Computed values

Al3InN4 (Cm), +3% uniaxial strain along [010]; r2SCAN; hole effective mass mh* harmonically averaged over directions 1.157 mₑ; E_strain 8.614 meV atom⁻¹; axial stress under uniaxial loading (tensile positive) 7.941 GPa
Pd3P2S8 (P-3m1), -0.5% biaxial strain in the (0001) plane; PBE+D3(BJ); hole effective mass mh* harmonically averaged over directions 1.199 mₑ; E_strain 0.143 meV atom⁻¹; average in-plane stress (σxx + σyy)/2 (tensile > 0) -0.144 GPa
Mg2TiGeO6 (R3), -3% biaxial strain in the (0001) plane, other dimensions held; LDA (remark: doubtful: the differences between the cells may be largely numerical noise or rounding); hole effective mass mh* harmonically averaged over directions 1.302 mₑ
Ga3In5Te3Se5 (Cm), -3% uniaxial strain along [010]; LDA; hole effective mass mh* harmonically averaged over directions 0.105 mₑ; E_strain 5.441 meV atom⁻¹; axial stress under uniaxial loading (tensile positive) -2.083 GPa
K3Cl2Br (P-3m1); LDA (VWN); hole effective mass mh* harmonically averaged over directions 1.326 mₑ
cubic LaAlO3 (Pm-3m), +1.5% uniaxial strain along [110]; PBE+D4 (remark: doubtful); hole effective mass mh* harmonically averaged over directions 0.916 mₑ
BiLiI4 (Imma), +0.5% biaxial strain in the (001) plane; PBE+D3(BJ) (remark: doubtful); hole effective mass mh* harmonically averaged over directions 0.799 mₑ
AlGa2LuO6 (R3); optB88-vdW; hole effective mass mh* harmonically averaged over directions 1.964 mₑ
CuAgNaF4 (Pc), +6.75% shear strain between [010] and [001]; LDA (remark: doubtful); hole effective mass mh* harmonically averaged over directions 5.334 mₑ; largest single-site spin moment (m_max) 0.659 μB; E_strain 3.341 meV atom⁻¹
Ag3AsSe3 (R3c); r2SCAN; hole effective mass mh* harmonically averaged over directions 0.468 mₑ
AlGaScN3 (P3m1), +5.4% shear strain between [1-100] and [11-20]; LDA; hole effective mass mh* harmonically averaged over directions 0.591 mₑ
ScLaO3 (R-3c), on the lattice of LaLuO3; MS2; hole effective mass mh* harmonically averaged over directions 0.901 mₑ
Zr2SrBaO6 (Pm); PBE (remark: doubtful); hole effective mass mh* harmonically averaged over directions 1.328 mₑ
Sn2CdO3 (C2/m), +2.4% uniaxial strain along [010]; PBE; hole effective mass mh* harmonically averaged over directions 1.930 mₑ; E_strain 4.173 meV atom⁻¹; axial stress under uniaxial loading (tensile positive) 2.952 GPa
InGa3Se4 (P3m1); PBEsol+D3; hole effective mass mh* harmonically averaged over directions 0.154 mₑ
sarcopside-type Ni3P2O8 (P21/c); r2SCAN (remark: doubtful); hole effective mass mh* harmonically averaged over directions 8.322 mₑ
Al5In2AsSb4P2 (Cm); r2SCAN; hole effective mass mh* harmonically averaged over directions 0.289 mₑ
CrVRbO6 (Imma), at 6 GPa; r2SCAN+rVV10; hole effective mass mh* harmonically averaged over directions 0.893 mₑ
Ba3SnTa2O9 (P63/mmc); AM05; hole effective mass mh* harmonically averaged over directions 0.876 mₑ
H2SeO4 (P212121), +0.5% uniaxial strain along [010]; r2SCAN+D3(BJ) (remark: doubtful); hole effective mass mh* harmonically averaged over directions 4.635 mₑ
CdZnSe2 (P3m1), +3.6% biaxial strain in the (0001) plane; LDA+U; hole effective mass mh* harmonically averaged over directions 0.229 mₑ; E_strain 18.87 meV atom⁻¹; average in-plane stress (σxx + σyy)/2 (tensile > 0) 3.370 GPa
Pb2LiO6I (Fm-3m), -3% biaxial strain in the (111) plane; AM05 (remark: doubtful); hole effective mass mh* harmonically averaged over directions 1.019 mₑ
Se (P3121); r2SCAN (remark: doubtful: it relaxed to a cell whose proportions differ from the given one's by over 8%); hole effective mass mh* harmonically averaged over directions 0.477 mₑ; polycrystalline shear modulus in the Voigt-Reuss-Hill approximation 7.88 GPa; isotropic Young's modulus in the Voigt–Reuss–Hill (VRH) scheme 20.02 GPa; C11 13.74 GPa; C12 5.50 GPa [measured: hole mass = 1.4 m_e (trigonal, density-of-states), shear modulus = 6.46 GPa (gray), Young's modulus = 23.4 GPa (trigonal, isotropic value calculated from elastic data), C11 = 18.6 GPa (trigonal, single crystal, 298 K), C12 = 7.1 GPa (hexagonal, single crystal, 300 K)]
AlScLa2O6 (P4/mmm); PBEsol (remark: doubtful); hole effective mass mh* harmonically averaged over directions 0.989 mₑ
As2Te3, ultrathin sheet, +2.4% biaxial strain in its plane; r2SCAN; hole effective mass mh* harmonically averaged over directions 0.352 mₑ; E_strain 6.464 meV atom⁻¹; average in-plane stress σ2D (+ tensile, − compressive) 1.002 N/m
Zn6S5Se (P3m1), -3% biaxial strain in the (0001) plane; PBEsol; hole effective mass mh* harmonically averaged over directions 0.393 mₑ; E_strain 19.46 meV atom⁻¹; average in-plane stress (σxx + σyy)/2 (tensile > 0) -4.982 GPa
HgZnSSe (P3m1); PBEsol (remark: doubtful: the gap is so narrow that the bands may be inverted); hole effective mass mh* harmonically averaged over directions 0.082 mₑ
Al2YInN4 (P-42m); PBEsol; hole effective mass mh* harmonically averaged over directions 1.339 mₑ; polycrystalline shear modulus in the Voigt-Reuss-Hill approximation 54.84 GPa; isotropic Young's modulus in the Voigt–Reuss–Hill (VRH) scheme 147.2 GPa; C11 196.9 GPa; C12 130.6 GPa
SiO2 (Pna21), +0.75% shear strain between [100] and [010]; PBEsol; hole effective mass mh* harmonically averaged over directions 2.761 mₑ; E_strain 0.094 meV atom⁻¹; shear stress τ 0.236 GPa
K2NbBiO6 (Fm-3m); PBEsol (remark: doubtful); hole effective mass mh* harmonically averaged over directions 1.408 mₑ
Al3In4ScN8 (Pm); PBEsol; hole effective mass mh* harmonically averaged over directions 0.592 mₑ
Sn2PbCaO6 (Pmm2); mBJ; hole effective mass mh* harmonically averaged over directions 2.286 mₑ